Computed values

| Formula | System | Functional | Remark | Result |
|---|---|---|---|---|
| reaction Ir(hfac)(CO)2* → Ir(hfac)(CO)* + CO* on Ir(111) precovered with 7.4 Si per nm² | 1.61 nm² cell, hfac: hexafluoroacetylacetonate | optB88-vdW//rev-vdW-DF2 | the same calculation in rev-vdW-DF2 missed its lab check on clean surfaces' barriers; the surface itself rearranges; the barrier may be too high, as the path starts above the reactants' lowest state | ETS − EIS, with the adsorbed reactant as initial state 1.83 eV |
| CH3CH2OH* → CH3CH2O* + H* on Ru(0001) precovered with 11.8 F/nm² | simulation cell of 1.02 nm² in the surface plane | r2SCAN+rVV10//rev-vdW-DF2 | the same calculation in rev-vdW-DF2 missed its lab check on clean surfaces' barriers | ETS − EIS, with the adsorbed reactant as initial state 2.17 eV; activation barrier for the back reaction starting from separately adsorbed products 1.24 eV; ETS − E(gas-phase reactant) 0.52 eV; TS energy shift, covered minus clean surface, gas-referenced 0.77 eV |
| the reaction Ti(N(CH3)2)2Cl2* → Ti(CH3NCH2)(N(CH3)2)Cl2* + H* on Al-terminated γ-TiAl(110) precovered with 7.3 Cl per nm² | 1.37 nm² cell | rev-vdW-DF2 | this method missed its lab check on clean surfaces' barriers; the surface itself rearranges; the layer rearranges into a lower form than its reference; the layer has a lower arrangement that the search missed; the barrier may be too high, as the path starts above the reactants' lowest state; counts from the reactant's rearranged layer; the top may be too high, as its layer is in a higher form than the reactant's; the search may have missed a lower arrangement of the layer; may include a further rebuilding of the surface; the layer is metastable; the barrier may be too low, as DFT didn't follow the whole path | ETS − EIS, with the adsorbed reactant as initial state 0.94 eV |
| H-transfer step from adsorbed CH3C(CH2)O to the Pt(111) surface, CH3C(CH2)O* → CH2C(CH2)O* + H* | - | RPBE//rev-vdW-DF2 | - | ETS − EIS, with the adsorbed reactant as initial state 1.09 eV |
| Al(C2H5)I* → AlI* + C2H5* on the Al/Cu-terminated η2-CuAl(001) surface, indexed with b < c < a | - | optB88-vdW//rev-vdW-DF2 | the same calculation in rev-vdW-DF2 missed its lab check | ETS − EIS, with the adsorbed reactant as initial state 0.66 eV |
| surface reaction ScI3(ads) → ScI2(ads) + I(ads) on Al/Sc-terminated Al3Sc(111) initially covered with CH3CH(CH2)CH3 at 3.4 per nm² | simulation cell of 1.16 nm² in the surface plane | rev-vdW-DF2 | this method missed its lab check on clean surfaces' barriers; the layer rearranges into a higher form than its reference, and a lower one may exist; the barrier may be too high, as the path starts above the reactants' lowest state; the saddle has no imaginary mode on a rigid slab | ETS − EIS, with the adsorbed reactant as initial state 0.36 eV |
| the reaction Al(N(CH3)2)(EtCp)* → Al(N(CH3)2)* + (EtCp)* on Al-terminated Ni2Al3(10-11) | - | rev-vdW-DF2 | this method missed its lab check | ETS − EIS, with the adsorbed reactant as initial state 0.39 eV |
| formation of cyclo[C(CHC)CH(O)CHCCH]* and H* from cyclo[C(CHC)CH(O)CHCHCH]* on the Rh(100) facet | - | optB88-vdW//rev-vdW-DF2 | the same calculation in rev-vdW-DF2 missed its lab check | ETS − EIS, with the adsorbed reactant as initial state 1.07 eV |
| dissociation of adsorbed CH3N into CH2N* and H* on Al-terminated NiAl(100) | - | rev-vdW-DF2 | this method missed its lab check | ETS − EIS, with the adsorbed reactant as initial state 0.36 eV |
| dissociation of adsorbed SiH3CH3 into adsorbed SiH2CH3 and adsorbed H on the Si-terminated (011) surface of IrSi (b < a < c setting) precovered with 7.6 Si per nm² | simulation cell of 1.57 nm² in the surface plane | optB88-vdW//rev-vdW-DF2 | the same calculation in rev-vdW-DF2 missed its lab check on clean surfaces' barriers | ETS − EIS, with the adsorbed reactant as initial state 0.29 eV; activation barrier for the back reaction starting from separately adsorbed products 1.20 eV; ETS − E(gas-phase reactant) -0.16 eV |
| reaction IrCl(CO)3* → IrCl(CO)2* + CO* on Al/Ir-terminated IrAl(110) precovered with 5.9 Cl per nm² | simulation cell of 1.02 nm² in the surface plane | rev-vdW-DF2 | this method missed its lab check on clean surfaces' barriers; the layer rearranges into a higher form than its reference, and a lower one may exist; an adsorbed state may be short-lived; the surface itself rearranges; further bonds break past the saddle | ETS − EIS, with the adsorbed reactant as initial state 0.44 eV |
| elementary step CH3CH(CH3)NCHCNC(CH3)CH3* → CH3CH(CH2)NCHCNC(CH3)CH3* + H* at the Co/Si-terminated (110) surface of CoSi2 | - | rev-vdW-DF2 | this method missed its lab check | ETS − EIS, with the adsorbed reactant as initial state 0.90 eV |
| Mo–N(CH3)2 bond scission step Mo((CH3)3CN)2(N(CH3)2)2* → Mo((CH3)3CN)2(N(CH3)2)* + N(CH3)2* on an Mo(110) surface carrying 11.4 Si atoms nm⁻² | simulation cell of 1.75 nm² in the surface plane | RPBE//rev-vdW-DF2 | the surface itself rearranges; the reactant is unbound in this method, so this means little | ETS − EIS, with the adsorbed reactant as initial state 0.59 eV |
| the reaction Sc(CH3NC(CH3)NCH2)Cp2* → ScCp2* + CH3NC(CH3)NCH2* on Sc/Si-terminated ScSi(010) (axes c < a < b) | - | rev-vdW-DF2 | this method missed its lab check; an adsorbate's ring lies on the surface, and has nearly left its metal; only an estimate, as no saddle converged | ETS − EIS, with the adsorbed reactant as initial state 1.00 eV |
| CH2CH* → CH2* + CH* on aluminum-terminated D0₂₃-phase ZrAl3(110) | - | RPBE//rev-vdW-DF2 | - | ETS − EIS, with the adsorbed reactant as initial state 1.44 eV |
| Si3H8* → SiH3SiH2SiH2* + H* on Si-terminated Mo3Si(110) with 8.9 Si/nm² preadsorbed | simulation cell of 1.35 nm² in the surface plane | optB88-vdW//rev-vdW-DF2 | the same calculation in rev-vdW-DF2 missed its lab check on clean surfaces' barriers | ETS − EIS, with the adsorbed reactant as initial state 0.53 eV; activation barrier for the back reaction starting from separately adsorbed products 1.22 eV; ETS − E(gas-phase reactant) -0.18 eV |
| reaction OH* → H* + O* on Ru/Si-terminated CsCl-type RuSi(110) precovered with 13.4 O per nm² | simulation cell of 0.97 nm² in the surface plane | optB88-vdW//rev-vdW-DF2 | the same calculation in rev-vdW-DF2 missed its lab check on clean surfaces' barriers; the surface itself rearranges; the layer rearranges into a lower form than its reference; the layer has a lower arrangement that the search missed; the barrier may be too high, as the path starts above the reactants' lowest state; counts from the reactant's rearranged layer; the top may be too high, as its layer is in a higher form than the reactant's; may include a further rebuilding of the surface | ETS − EIS, with the adsorbed reactant as initial state 2.04 eV |
| elementary step *SiH2Cl2 → *SiHCl2 + *H on Si-terminated C54-TiSi2(111) in the presence of 10.3 preadsorbed CH3 per nm² | simulation cell of 1.36 nm² in the surface plane | r2SCAN+rVV10//rev-vdW-DF2 | the same calculation in rev-vdW-DF2 missed its lab check on clean surfaces' barriers; the surface itself rearranges; the layer rearranges into a lower form than its reference; an adsorbed state may be short-lived; the layer has a lower arrangement that the search missed; counts from the reactant's rearranged layer; may include a further rebuilding of the surface; the barrier may be too low, as DFT didn't follow the whole path | ETS − EIS, with the adsorbed reactant as initial state 1.94 eV |
| the reaction SiHCl3* → SiCl3* + H* on Ni/Si-terminated NiSi(111) precovered with 1.9 dmap per nm² | 1.54 nm² cell, dmap: 1-dimethylamino-2-propoxide | rev-vdW-DF2 | this method missed its lab check on clean surfaces' barriers; the layer has a lower arrangement that the search missed; the barrier may be too low, as DFT didn't follow the whole path | ETS − EIS, with the adsorbed reactant as initial state 0.39 eV; ETS − E(gas-phase reactant) 0.00 eV |
| Hf(NH2)F3* → HfF3* + NH2* on Hf/N-terminated HfN(100) | - | r2SCAN+rVV10//rev-vdW-DF2 | the same calculation in rev-vdW-DF2 missed its lab check | ETS − EIS, with the adsorbed reactant as initial state 1.19 eV |
| Co(CO)4* → Co(CO)3* + CO* on Co/Si-terminated CoSi(100) with 13.7 Si/nm² preadsorbed | simulation cell of 1.17 nm² in the surface plane | optB88-vdW//rev-vdW-DF2 | the same calculation in rev-vdW-DF2 missed its lab check on clean surfaces' barriers; the surface itself rearranges; the saddle has no imaginary mode on a rigid slab | ETS − EIS, with the adsorbed reactant as initial state 0.23 eV |
| the reaction Mo(NH3)P(PF3)2* → MoP(PF3)2* + NH3* on Mo/N-terminated β-Mo2N(001) | - | optB88-vdW//rev-vdW-DF2 | the same calculation in rev-vdW-DF2 missed its lab check | ETS − EIS, with the adsorbed reactant as initial state 1.07 eV |
| I-transfer step from adsorbed Al(CH3)I to the Cu(111) surface, Al(CH3)I* → Al(CH3)* + I* | - | r2SCAN+rVV10//rev-vdW-DF2 | the same calculation in rev-vdW-DF2 missed its lab check; a bond is so stretched that an adsorbate may be little more than its pieces | ETS − EIS, with the adsorbed reactant as initial state 0.06 eV |
| SiH3N(CH3)2(ads) → SiH2N(CH3)2(ads) + H(ads) on tetragonal MoSi2(112) (Si termination, Si precoverage 16.9 nm⁻²) | simulation cell of 1.24 nm² in the surface plane | optB88-vdW//rev-vdW-DF2 | the same calculation in rev-vdW-DF2 missed its lab check on clean surfaces' barriers; the surface itself rearranges; the layer has a lower arrangement that the search missed; the layer rearranges into a lower form than its reference | ETS − EIS, with the adsorbed reactant as initial state 1.09 eV |